Calculated properties

We ran r²SCAN on AmCe3O8 (space group R-3m) and found that its NN Am–O separation is 2.33 angstrom and its NN Ce–O separation is 2.34 angstrom.
We ran r2SCAN+rVV10 on C8H12Ag2FeN4O2S2 (space group P21/c) and found that its NN C–H separation is 1.09 angstrom, its NN C–N separation is 1.16 angstrom, its NN O–S separation is 1.54 angstrom, its NN Fe–N separation is 1.89 angstrom and its NN Ag–C separation is 2.03 angstrom.
When CsCdTiCl6 (space group C2) is calculated with r2SCAN+U+rVV10, the NN Ti–Cl separation is 2.43 angstrom, the NN Cd–Cl separation is 2.60 angstrom and the NN Cs–Cl separation is 3.42 angstrom.
When Y2CuSn2 (space group C2/m) is calculated with r²SCAN, the NN Cu–Sn separation is 2.60 angstrom and the NN Y–Sn separation is 3.09 angstrom.